Computed values

## Ti2TaNbO8 (space group C222, no. 21)
PBEsol results
remark: doubtful: it includes the strain energy of another functional's geometry
energy of mixing from TiTaO4 and TiNbO4 in the I-4m2 structure: -1.993 meV/atom